Sc2USr3As6 [C2/m]
functional: r2SCAN+rVV10
calculated bandgap energy: 0.71 eV

Ga2BaTe4 [P4/nbm]
functional: HSE06
calculated bandgap energy: 1.15 eV

RhMnYGe2 [I-4m2]
functional: r²SCAN
calculated bandgap energy: 0.00 eV

MnY3Ca3S8 [R-3m]
functional: HSE06
calculated bandgap energy: 0.00 eV

Ba2CaO2Cl2 [I4/mmm]
functional: HSE06
calculated bandgap energy: 4.64 eV

C14H12N2O4SZn [P-1]
functional: r2SCAN+rVV10
calculated bandgap energy: 2.78 eV

V3O5F [P-1]
functional: HSE06
calculated bandgap energy: 1.10 eV

RuNi2Sc5 [I4/mcm]
functional: r²SCAN
calculated bandgap energy: 0.00 eV

ThAuCsSe3 [Cmcm]
functional: HSE06
calculated bandgap energy: 2.46 eV

CrCa2SbO6 [P21/c]
functional: GW (G₀W₀@r2SCAN)
calculated bandgap energy: 3.25 eV

SnGaPd3 [P21/m]
functional: r²SCAN
calculated bandgap energy: 0.00 eV

ZrCdK2Se4 [P2/m]
functional: HSE06
calculated bandgap energy: 1.23 eV

UNaK2Br6 [P21/c]
functional: HSE06
calculated bandgap energy: 3.16 eV

PuOF [P4/nmm]
functional: r2SCAN+U
calculated bandgap energy: 1.45 eV

Nb3CS3 [P21/m]
functional: HSE06
calculated bandgap energy: 0.00 eV

ZnRh4 [I4/m]
functional: r²SCAN
calculated bandgap energy: 0.00 eV